## Pt$_{4}$Rh$_{4}$Ru(100) surface (#139), d$_{slab}$ = 12.2 Å
r2SCAN results
electronic density of states near the Fermi level (within about 0.2 eV): 1.441 states/eV per atom